Calculated properties

DFT-PBEsol gives LaYNi4Ga2 (space group P-6m2, No. 187) ((0001) biaxial strain, ε = +3.6%) a mean atomic volume of 17 Å^3/atom.
SevenNet-l3i5 (machine-learned potential) predicts that ScIn2Se4 (space group Imma, No. 74) has a mean atomic volume of 28 Å^3/atom.